DFT results

formula & space group & system & theory & result \\
\hline
Cd2SO & P4/mmm & -1% biaxial strain in the (110) plane & PET-OMat-S (machine-learned potential) & volume 17.3 Å³ per atom \\
Sn4Ge3C & No. 215 & - & PET-OMAD-S (machine-learned potential) & formation energy 0.33 eV per atom \\